Calculated properties

Al2Ti in #65, atomic site-swapping disorder, LRO parameter -0.01, ordered = 1, random = 0 by DFT-PBEsol → rms displacement u_rms of atoms from their lattice sites 0.12 Å, largest principal strain against the perfect crystal at equal volume (in any cell, uncertain by up to 2 points) 2.6 %
gas-phase reaction Hf(CH3)2Cp2 + SiH3OH → Hf(OSiH3)(CH3)2Cp + CpH, second reactant: a molecular model of a lone silanol, in its smallest model; surface modeled: silica by ωB97X-D3(BJ) → molar reaction entropy ΔrS at T = 298 K and p = 1 bar 46.5 J/(mol K), ΔZPE of reaction -7.2 kJ/mol